We ran a collision-limit estimate on ωB97M(2)//PBE0-D3(BJ) on the gas-phase reaction Sn(Me-amd)2 → Sn(Me-amd) + Me-amd (Me-amd: N,N'-dimethylacetamidinato) (remark: not checked against measurements) and found that its log₁₀ of the upper-bound high-pressure-limit rate coefficient in s⁻¹ at 200 °C is -14.3, its log₁₀ of the upper-bound high-pressure-limit rate coefficient in s⁻¹ at 300 °C is -8.3 and its log₁₀ of the upper-bound high-pressure-limit rate coefficient in s⁻¹ at 400 °C is -4.1. When a Hf atom (in C10H18HfNO; bonded to O, N and 5 C, and to O of the surface) of the adsorbed product of the step O-Hf(C5H5)(NMe2)2* + iPrOH → O-Hf(C5H5)(NMe2)(OiPr)* + HNMe2 (earlier: HfCp(NMe2)3 binds at O-H and loses NMe2 as HNMe2) on SiO₂(101) (α-cristobalite, single SiOH: 4.9 nm⁻²) (adsorbed at an areal density of 0.61/nm²) is calculated with r2SCAN ΔSCF on r2SCAN+rVV10 geometries (remark: not checked against measurements; the product may have lower forms; less sure for a transition metal in a compound), the Hf 4f7/2 core-level shift relative to Hf bonded to 3 N and 5 C in gas-phase HfCp(NMe2)3 is 1.04 eV, the initial-state part of the Hf 4f7/2 shift (relative to Hf bonded to 3 N and 5 C in gaseous HfCp(NMe2)3) is 1.35 eV and the final-state (screening) part of the Hf 4f7/2 shift (relative to Hf bonded to 3 N and 5 C in gaseous HfCp(NMe2)3) is -0.31 eV. We ran B3LYP-D4/C-PCM on the aqueous reaction SiF₃-NHSiH₃ + H₂PO₄⁻ (Si–N scission, SiN_x cluster model) (3 additional explicit water molecules, 1 M etchant, associative mechanism) (remark: this method missed its lab check; ωB97M-V's Si-N barriers are far below those from measured etch rates) and found that its Gibbs free energy at 25 °C of the upper point relative to the lower point (points taken from the ωB97M-V barrier) is 31.4 kJ mol⁻¹. When butylphosphonic acid adsorbed on clean Co(0001) surface (1.47 nm² surface unit cell) is calculated with r2SCAN+rVV10, the adsorption-induced change in cell dipole moment, positive with the positive end outward is 0.75 e Å, the ΔWF upon adsorption is -0.92 eV, the ZPE correction to the adsorption energy is -0.02 eV and the ΔS_ads (harmonic, 250 °C, 1 bar) is -213 J/(mol K). When the zinc blende phase of Al₀.₇₅Sc₀.₂₅N with 4.17% of the cations and 4.17% of the N atoms removed to form compensating vacancies (fully relaxed Al₃₄Sc₁₂N₄₆ supercell, one special quasi-random structure) is calculated with r2SCAN+rVV10, the a-axis length is 4.472 Å. When the reaction Sn* + F* + Al(CH3)3(g) → Sn(CH3)* + AlF(CH3)2(g) at a top Sn atom (originally bonded to 6 F) on SnF₄(001) (surface unit cell of 1.65 nm²) is calculated with HSE06-D3(BJ)//r2SCAN+rVV10 (remark: not checked against measurements), the ΔE of ligand uptake is -2.07 eV. We ran r2SCAN+rVV10 on the band of the Al-N stretch of N bonded to Al and two C (mixed with the motion of the slab's own bonds; one mode per cell) at the reacting site after the step SiMe3(NMe2) → SiMe3* + NMe2* on bare AlN(10-10) (0.9 nm² cell) (remark: the product may have lower forms) and found that its wave number (harmonic) is 633 cm-1 and its vibrational wavenumber in the harmonic approximation with hydrogen exchanged for deuterium is 594 cm-1. We ran r2SCAN meta-GGA on interstitial W in ferroelectric LiTaO3 (R3c) (remark: the spin is unsure; a lower state may be missing) and found that its number of unpaired spins in charge state +1 is 1, its number of unpaired spins in charge state 0 is 0.0 and its on-site magnetic moment of W in the +1 charge state, integrated over the PAW sphere is 0.78 μB. When the gas-phase dissociation FeH(CO)4⁺ → FeH(CO)3⁺ + CO is calculated with ωB97M-V//ωB97X-D3(BJ) (remark: not checked against measurements; far from the other functionals), the reaction energy for dissociation at 0 K is 0.95 eV. When La-doped polar orthorhombic Hf₀.₅Zr₀.₅O₂ (Pca2₁) with La on 6.25% of cation sites and charge-compensating vacancies on 1.56% of O sites ((111)-oriented film at +1% biaxial strain, single Hf₁₅Zr₁₅La₂O₆₃ special quasirandom structure, lowest unconstrained polarization-switching path found for 32 formula units) is calculated with DFT-LDA (remark: not checked against measurements; may be too low), the transition-state energy for polarization switching, relative to the initial polar state is 26.6 meV per formula unit. We ran r2SCAN on r2SCAN+rVV10 geometries on reacted H2S (split into SH (on Zn) and H (on O)) on hydroxylated w-ZnO(0001) with a bridging OH coverage of 5.6 nm⁻² (adsorbed at an areal density of 0.92/nm²) (remark: the slab has an unscreened polarization field; other products may be lower) and found that its vacuum level (VL) shift due to the adsorbate, referenced to the adsorbate-free surface is 1.03 eV. We ran r2SCAN meta-GGA on an In atom (bonded to 5 O; 3.16 Å from the defect) at an O vacancy holding one H (charge -1; as H on metal; the missing O was bonded to 3 In and 1 Zn; nearest metals In at 1.8 Å, In at 2.0 Å, Zn at 2.1 Å, In at 3.2 Å and In at 3.4 Å) in non-crystalline In-Zn oxide of metal composition In:Zn = 2:1 (remark: not checked against measurements; a learned potential made the glass; it may ionize in a larger cell; metals trap two of the electrons, and in HSE06 such forms are almost never as stable as charge +1; includes a lasting rearrangement of the glass; without the cell's charged background, about 0.2 eV higher per unit of positive charge; with the core hole its sign may differ) and found that its initial-state chemical shift of the In 1s binding energy from its mean in the defect-free film is -0.08 eV and its defect-induced initial-state shift in the In 1s binding energy of the same atom is 0.04 eV. We ran PBE0-D3(BJ)//ωB97X-D3(BJ) on the gas-phase bond fission of MoO₂Cl yielding MoO₂ + Cl (remark: not checked against measurements) and found that its energy required to break the bond at T = 0 K is 4.52 eV. We ran r2SCAN meta-GGA on an interstitial hydrogen atom in N1 V2 (#162) (another low-lying interstitial site, hydrogen adjacent to 6 vanadium and 2 nitrogen atoms, 1.96 Å from the nearest vanadium position in the perfect crystal) (remark: rough, from a coarse k-mesh) and found that its defect relaxation volume is 1.0 Å³. When an O atom (neighbours Ga at 1.82 Å (which has 4 O), Ga at 1.91 Å (4 O), Ga at 2.05 Å (5 O); 1.87 Å from the defect) at an O vacancy (charge +1; the missing O was bonded to 3 Ga; nearest metals Ga at 1.7 Å, Ga at 2.0 Å, Ga at 2.3 Å, Ga at 3.3 Å and Ga at 3.3 Å) in amorphous Ga₂O₃ is calculated with HSE06 on r2SCAN geometries (remark: not checked against measurements; a learned potential made the glass; this form is never the stable one in HSE06), the isotropic component of the ¹⁷O hyperfine tensor is -57.0 MHz, the ¹⁷O hyperfine tensor eigenvalue closest to zero is -45.9 MHz, the intermediate-magnitude principal value of the ¹⁷O hyperfine tensor is -46.1 MHz and the largest-magnitude principal value of the ¹⁷O hyperfine tensor is -79.0 MHz. We ran r2SCAN meta-GGA on ruthenium on the cobalt site in Co1 Si2 (#225) (remark: not checked against measurements) and found that its dissolution energy of Ru with elemental bulk Ru and Co as reference states is 0.68 eV. When the elementary step SiI₄* + * → SiI₃* + I* on Mo(321) is calculated with RPBE//rev-vdW-DF2 (remark: it probably has a faster way to split; no saddle, as the path falls straight to the products; a reactant or product has no intact minimum; further bonds break past the saddle), the highest energy on the proposed pathway, relative to the vapour-phase reactant is -3.37 eV. When HfO₂ in the tetragonal P42/nmc structure with Mg replacing 3.12% of the cations, charge-balanced by vacancies on 1.56% of the O sites (0% biaxial strain relative to the polar phase's (111) plane, lowest-energy orientation for this phase, one Hf₃₁MgO₆₃ SQS cell) is calculated with r2SCAN+rVV10 (remark: the tetragonal cell is distorted, and is tetragonal only on average), the effective coordination number of magnesium is 4.9, the average bond length of Mg is 2.063 Å, the effective coordination number of hafnium is 6.6, the average bond length of Hf is 2.130 Å, the effective coordination number of oxygen is 3.4 and the average bond length of O is 2.131 Å. We ran RPBE//rev-vdW-DF2 on the reaction CoH(PF2)* → Co(PF2)* + H* on Al/Co-terminated CoAl(110) and found that its activation energy from the adsorbed reactant is 0.11 eV. We ran r2SCAN meta-GGA on C migration by the interstitial mechanism in Ru (P63/mmc) (at the highest saddle for diffusion along [001], C next to 3 Ru) and found that its QTAIM atomic charge q(C) is -0.63 e and its volume of the C atom's Bader basin is 7.2 Å³. When an adatom of Sb on free-standing monolayer 1T-SnSe2 is calculated with rev-vdW-DF2 (remark: depends on the cell's size; not checked against measurements), the E^f[X^0] with μ_Sb fixed at bulk elemental Sb is 0.44 eV. We ran LAK + Landauer transport on P_Sc substitution at the Σ5 (210)[001] STGB in Cu3Au-type Al₃Sc (with 2.68 solute atoms per square nanometre) (remark: the same calculation in r2SCAN missed its lab check on pure metals' clean boundaries; may not be converged) and found that its added area-specific resistance vs. the undoped boundary is 0.37 fΩ m², its areal resistance is 1.93 fΩ m², its R̄ is 52.6 % and its Landauer–Büttiker conductance per unit area is 0.2720 ×10¹⁵ S/m². When an amorphous HfO₂ surface with a starting OH density of 6.7 nm⁻², of which 5.0 nm⁻² has been replaced by chlorine (surface unit cell of 1.20 nm²) is calculated with r2SCAN+rVV10 (remark: a rebuilt layer, which a real surface needn't reach; one patch of a glass that a learned potential made), the slab VBM vs. vacuum is -7.72 eV and the LUMO energy of the slab with respect to the vacuum level is -3.43 eV. When the reaction Mg(C5H5)2(g) → MgC5H5* + C5H5* (dissociative adsorption; MgC5H5 goes to the N atom and C5H5 to the Ga atom) at two top atoms that surface each other across a trough (bare Ga and bare N) on clean GaN (101̄0) facet (surface cell area 1.32 nm²) is calculated with RPBE//r2SCAN+rVV10 (remark: not checked against measurements), the E(product) − E(separated reactants) is -0.42 eV. We ran a collision-limit estimate on ωB97M-V//PBE0-D3(BJ) on the gas-phase reaction SiMeF3 → SiMeF2 + F (remark: not checked against measurements) and found that its log₁₀ of the upper-bound high-pressure-limit rate coefficient in s⁻¹ at 200 °C is -57.7, its log₁₀ of the upper-bound high-pressure-limit rate coefficient in s⁻¹ at 300 °C is -44.5 and its log₁₀ of the upper-bound high-pressure-limit rate coefficient in s⁻¹ at 400 °C is -35.2. We ran r2SCAN meta-GGA on an O atom (bonded to 3 Ga; 3.43 Å from the defect) at interstitial H (charge -1; as a hydroxyl; nearest metals Zn at 2.5 Å, Ga at 2.5 Å, In at 2.6 Å, Zn at 2.6 Å and Zn at 2.9 Å) in a-InGaZnO (In:Ga:Zn = 1:3:6) (remark: such values missed their lab check; a learned potential made the glass; metals trap two of the electrons, and in HSE06 such forms are almost never as stable as charge +1; includes a lasting rearrangement of the glass) and found that its ¹⁷O quadrupolar coupling constant C_Q is 5.62 MHz and its asymmetry parameter η of the electric field gradient tensor is 0.61. We ran DD-r2SCAN on substitutional magnesium in cubic diamond (C) (lowest-energy configuration for each charge state) and found that its one third of the trace of the isotropic elastic dipole tensor, Tr(P)/3, in the -2 charge state with the Fermi energy at the valence-band edge (positive if the defect expands the lattice) is 32.9 eV. When the reaction O(surface) + 2 HCl(g) → 2 Cl(surface) + H2O(g) on chlorine-modified α-Al₂O₃(0001) (5.1 O/nm² of the bare surface replaced, each by 2 Cl) (surface unit cell of 1.37 nm²) is calculated with HSE06//r2SCAN+rVV10 (remark: not checked against measurements; a rebuilt layer, which a real surface needn't reach), the mean reaction energy between zero coverage and this coverage is -0.75 eV and the mean energy of reaction for raising the coverage from 2.9 per nm² to this value is 0.06 eV. We ran HSE06 on r2SCAN geometries on an O atom (bonded to 3 In; 3.81 Å from the defect) at an O vacancy (charge +2; the missing O was bonded to 4 In; nearest metals In at 2.3 Å, In at 2.4 Å, In at 2.5 Å, In at 2.6 Å and In at 3.6 Å) in a-InGaZnO (In:Ga:Zn = 3:1:1) (remark: such values missed their lab check; a learned potential made the glass) and found that its ¹⁷O quadrupolar coupling constant C_Q is -4.66 MHz. We ran HSE06 on r2SCAN geometries on a Ga atom (neighbours O at 1.83, 1.85, 1.94 and 2.15 Å; H at 1.67 Å; nearest metal Ga at 2.90 Å; 1.64 Å from the defect) at an O vacancy holding two H (charge 0; as two H on metals; the missing O was bonded to 4 Ga; nearest metals Ga at 1.6 Å, Ga at 2.1 Å, Ga at 2.3 Å, Ga at 2.3 Å and Ga at 3.2 Å) in non-crystalline In-Ga oxide of metal composition In:Ga = 1:2 (remark: such values missed their lab check; a learned potential made the glass) and found that its ⁷¹Ga quadrupole coupling C_Q (eQV_zz/h) is -24.4 MHz and its asymmetry parameter η of the electric field gradient tensor is 0.36. We ran r2SCAN+rVV10 on polar orthorhombic (Pca2_1) HfO₂, Ce on 12.5% of cation sites, dopants filling adjacent cation planes in turn, planes normal to the polar phase's c axis (Hf₂₈Ce₄O₆₄ periodic cell, no epitaxial constraint, relaxed lattice) and found that its a-axis length is 5.270 Å, its lattice constant b is 5.077 Å and its lattice constant c is 5.102 Å. We ran HSE06-D3(BJ)//r2SCAN+rVV10 on the reaction O-H* + Hf(NMe2)4 → O-Hf(NMe2)3* + HNMe2 (Hf(NMe2)4 = tetrakis(dimethylamido)hafnium) at a full inhibitor layer of butanal (bound by butanal + H* → C4H9O*; 3.0 per nm²) on m-ZrO₂(1̄11) hydroxylated with 4.5 bridging OH nm⁻² (1.33 nm² surface unit cell) (remark: not checked against measurements) and found that its reaction energy to the adsorbed products, relative to the separated reactants is -1.04 eV.